Simulation summary

According to GFN1-xTB (tight binding), WMo₂TiSe₈ (P3m1, trigonal) (uniaxial strain ∥ [11-20]: +3.6%) (remark: doubtful: it relaxed to a cell whose proportions differ from the given one's by over 8%) has a density of states within about 0.4 eV of the Fermi level of 0.349 states/eV per atom, an energy relative to the unstrained cell of 8.806 meV/atom and a uniaxial stress, positive in tension of 3.841 GPa.

According to optB88-vdW, HgSc₂Zr (P4/mmm, tetragonal) has a density of states within about 0.2 eV of the Fermi level of 1.037 states/eV per atom and a mean Fermi velocity of 2.511 10⁵ m/s.

At the GAM level, Nb₂Pd₄InGa (Pmmm, orthorhombic) shows a density of states within about 0.2 eV of the Fermi level of 0.726 states/eV per atom.

At the SevenNet-0+D3(BJ) (machine-learned potential) level, RbAgSiBr₆ (P312, trigonal) shows an elastic constant C11 of 25.01 GPa, an elastic constant C12 of 19.72 GPa, an elastic constant C13 of 11.97 GPa, an elastic constant C33 of 12.69 GPa and an elastic constant C44 of 6.02 GPa.